Calculated properties

Calculations on B2 H12 Li2 N2 (P2₁2₁2₁, no. 19) with r²SCAN+SOC yield a valence-band spin splitting Δv of 0.00 meV and a magnitude of the conduction-band spin splitting of 0.00 meV.

With r2SCAN meta-GGA, we obtain for In2 Mg1 Pd4 Y1 (R3̄m, no. 166) an interband contribution to ε2 at 3 eV of 7.2 and an interband contribution to ε2 at 5 eV of 5.6.

Calculations on Ca3Bi2 (R-3c) with r²SCAN+rVV10 shifted to the HSE06 gap yield a refractive index extrapolated to infinite wavelength of 2.96, an electronic part of the relative permittivity (εel) of 8.77, a n at 589 nm of 4.31, an optical birefringence (λ → ∞) of 0.071, a Δn at 589 nm of 0.503 and an energy at which direct absorption first reaches 1 per micrometre of 1.40 eV.

Calculations on Fr3Ni2F7 (I4/mmm) with r²SCAN+U yield a convex hull distance ΔE_hull of 51 meV atom⁻¹, a density of 7.13 g cm⁻³ and a formation enthalpy with spin-orbit coupling of -2.586 eV per atom.

With r2SCAN meta-GGA, we obtain for Y2MgRh5Ge2 (P4/mbm) a ħω_p of 3.42 eV, an rms electron group velocity at EF of 5.29 ×10⁵ m/s, an interconnect figure of merit ρλ of 23.0 ×10⁻¹⁶ Ω m², a lowest plasma frequency ωp of 1.99 eV, a max. plasma freq. of 5.21 eV and a ρ0λ along the best axis of 10.5 ×10⁻¹⁶ Ω m².

Calculations on Cl7 Ir1 Te7 (P1̄, no. 2) with r²SCAN+rVV10 yield a theoretical energy band gap of 1.5 eV.

With r2SCAN meta-GGA, we obtain for Pt15 Sn4 Zn1 (P4/mmm, no. 123) a CIE 1976 lightness of 84, a CIE a* of -3, a b* value of 2 and a C* (CIELAB color) of 4.

Calculations on B1 Bi1 Hf2 (P6₃/mmc, no. 194) with r2SCAN meta-GGA yield an interband contribution to ε2 at 0.5 eV of 28, an interband contribution to ε2 at 0.75 eV of 26, an interband contribution to ε2 at 1 eV of 24, an interband contribution to ε2 at 1.25 eV of 25, an interband contribution to ε2 at 1.5 eV of 28 and an interband contribution to ε2 at 2 eV of 23.

Calculations on Rb2OsCl4F2 (I4/mmm) with r²SCAN+rVV10 yield an AFM ordering temperature (TN) of 7.7 K, a magnetic ordering temperature in the mean-field approximation of 10 K, a Curie–Weiss θ of -13 K, a magnon bandwidth of 3.0 meV, a maximum spin wave speed c_max of 2.1 km/s and a slowest spin-wave velocity vsw of 1.4 km/s.

Calculations on Ti8GaGe2 (C2/m) with r2SCAN meta-GGA yield a nearest-neighbour Ti–Ge distance of 2.64 angstrom, a Ti–Ti nearest-neighbor distance of 2.71 angstrom and a nearest-neighbour Ti–Ga distance of 2.80 angstrom.

Calculations on Ag1 Hf1 O5 P1 (C2/c, no. 15) with r2SCAN meta-GGA yield a theoretical energy band gap of 3.4 eV.

Calculations on Sn1 Ti3 (I4/mmm, no. 139) with r2SCAN meta-GGA yield an atomic volume of 18 Å3/atom.